DFT results

Formula & Case & Theory & Shortest bond length Cu-Cu [Å] & Longest bond length Cu-Cu [Å] & Bond length Cu-Ga (to the adsorbate) [Å] \\
\hline
pristine Cu(111) & surface Cu atom (bonded to 9 Cu, and to Ga of the adsorbate; 0.1 Å below the adsorbate-free surface's top heavy atom) beside intact adsorbed GaF3, coverage 1.14 per nm² & r2SCAN+rVV10 & 2.44 & 2.60 & 2.35 \\